At the r2SCAN+rVV10 level, a surface Si atom (bonded to 4 N; 3.6 Å below the adsorbate-free surface's top heavy atom) beside reacted CF3COOH (split into C2F3O2 (on Si) and H (on N)) on Si₃N₄ (amorphous, 4.3 NH₂ + 4.3 NH per nm²) (coverage 0.86 per nm²) (remark: one small patch, and a learned potential made the glass; the surface is metastable, as it has a lower form; other products may be lower) shows a shortest Si–N bond of 1.72 Å and a longest Si–N bond of 1.77 Å.